DFT results

bare GaSb(110), etch step Cl2(g) → Cl (on 1 Ga) + Cl (on 1 Sb) (Cl2 breaking its Cl-Cl bond), 1.58 nm² cell by r²SCAN+rVV10 (remark: not checked against measurements; no saddle was found) → activation energy E$_a$ referenced to the path's starting point 0.00 eV
α-aluminum oxide, Zn on the Al site adjacent to C on the Al site, charge +2, spin 1, about C1 symmetry, nucleus: Zn with 5 O at 1.92 to 2.12 Å, part of the defect, 1.96 Å from the atom with the most spin by DD-PBE0 on HSE06 geometries (remark: the isotropic part lacks core polarization) → ⁶⁷Zn isotropic hyperfine interaction A$_{iso}$ -8.05 MHz, Zn-67 anisotropic HFCC A$_{dip}$ (A∥ = A$_{iso}$ + 2A_dip) 1.37 MHz
amorphous multicomponent oxide with In, Ga and Zn cations in a mole ratio of 2:3:1, In atom (neighbours O at 2.09, 2.11, 2.16, 2.16 and 2.44 Å; nearest metal Ga at 3.24 Å; 2.3 Å from the defect) at an O vacancy with one H 3.4 Å away (charge 0; as H on metal; the missing O was bonded to 2 In and 2 Ga; the metals nearest to the vacant site are In at 2.2 Å, In at 2.3 Å, Zn at 2.4 Å, In at 2.7 Å and Ga at 3.2 Å) by r²SCAN (remark: a learned potential made the glass; this form is never the stable one in HSE06) → s-orbital spin population in the atom's PAW sphere 0.047 electrons, p component of the local spin magnetization in the PAW sphere 0.018 electrons, n$_d$↑ − n$_d$↓ in the atom's PAW sphere 0.005 electrons
Pca2₁ ZrO$_2$ with Sc on 3.12% and V on 3.12% of the cation sites, cell relaxed to zero stress, single Zr$_{30}$ScVO$_{64}$ SQS, all units switched together through Pbcm, oxygen penetrating the cation planes by r²SCAN (remark: not checked against measurements) → energy barrier to polarisation reversal, ΔE$_b$ 140.3 meV per formula unit, ΔE(reversed − initial), same dopant site occupancy -1.1 meV per formula unit, P$_s$ = ΔP/2 along the c axis 73.1 μC cm⁻²